compound & case & method & d_min(Ir–Ir) [Å] & upper end of the Ir–Ir bond-length range [Å] & Ir(surface)-O(adsorbate) bond distance [Å] \\
\hline
O-covered Ir(111) (0.25 ML, fcc sites, 2×2) & surface Ir atom (bonded to 9 Ir, and to O of the adsorbate; 1.2 Å below the adsorbate-free surface's top heavy atom) beside intact adsorbed EtOH, adsorbed at a surface density of 0.98 × 10¹⁴ per cm² & r2SCAN+rVV10 & 2.71 & 2.73 & 2.21 \\